Simulation summary

Mg₂Zn₆S₇Se in P3m1, point defect Cl(S) (site 4 of 7), 1 in 21 by r2SCAN+rVV10 -> substitution energy 2.0 eV
K₂LiSb in Cmcm, point defect Zn(Li), 1 in 8 by r²SCAN -> cell length a 10.56 angstrom, b 8.623 angstrom, cell length c 6.264 angstrom, ⟨d⟩ from the doped site to its 2 NNs 2.583 angstrom, change in average atomic volume 0.019 %
Zr₃Zn₄In₂ in C2/m by PET-OMat-S (machine-learned potential) -> heat of formation -0.3 eV atom⁻¹
orthorhombic KCN (001) surface in Pmmn, 5.3 Å film by MVS -> ionisation energy 6.6 eV
ZrIr2Zn in Fm-3m by GGA-PBEsol -> electronic DOS in a window of about ±0.4 eV centered on the Fermi energy 0.215 states/eV per atom
Nb₂V₃Rh in P6₃/mmc by r²SCAN -> cell length a 5.009 angstrom, cell length c 8.350 angstrom
Sr2Au2Al in C2/m, neutral Al-on-Au antisite (9-fold site), 30-atom cell, from the pure elements by SevenNet-0 (machine-learned potential) -> defect formation energy 1.1 eV
InAl₅As₅Sb in Pm, point defect Se(As) (site 2 of 5), 1 in 20 by r2SCAN+rVV10 -> substitution energy 0.5 eV
Ag5Cu2 in R-3m by PET-OMat-S (machine-learned potential) -> G_VRH 25.87 GPa, polycrystalline Young's modulus (Hill) 71.25 GPa, c11 143.3 GPa, c12 81.56 GPa, c13 68.48 GPa, c33 147.9 GPa
Cd₂HgZn₂S₅ (010) surface in Cm, 7.9 Å film by LDA -> CBM depth below vacuum 4.5 eV
V₂Sn (100) surface in I4/mmm, 8.1 Å film by r2SCAN+rVV10 (remark: doubtful: it includes the strain energy of another functional's geometry) -> E_surf 2.3 J/m^2
PdPbF₆ in R3̄, point defect O(F), 1 in 24 by GGA-PBEsol -> total magnetic moment per cell 1 μ_B, maximum atom-resolved spin moment 0.521 μ_B
CaPdP in Pmc2₁ by MACE-MPA-0 (machine-learned potential) -> bulk modulus K 73 GPa
Mg₃Al₂SiO₈ in Cm by MACE-MPA-0+D3(BJ) (machine-learned potential) -> volume 10 Å³ per atom
Co₂WSi₃ in P4̄m2, point defect V(W)⁰, 24-atom cell by mBJ -> calculated E_LUMO − E_HOMO 0.000 eV
Sc6Ru5Ag in Immm by GGA-PBEsol -> electronic DOS in a window of about ±0.4 eV centered on the Fermi energy 0.619 states/eV per atom, G_VRH 59.71 GPa, polycrystalline Young's modulus (Hill) 157.6 GPa, Hill-averaged Poisson ratio 0.319, polycrystalline P-wave velocity 5.484 km s⁻¹, aggregate shear-wave velocity VS 2.825 km s⁻¹